Computed values

We ran rev-vdW-DF2 on Mo(cyclo[C(CH2)CHCHCHCHCH])(PhMe) adsorbed on Mo(110) precovered with 9.1 O per nm² (surface cell area 1.75 nm²) and found that its shortest bond from adsorbate Mo to surface Mo is 2.60 Å, its nearest-neighbour C_ads–Mo_surf distance is 2.31 Å, its longest C-C bond length in the adsorbate is 1.51 Å and its longest Mo–C bond in the adsorbed species is 2.51 Å.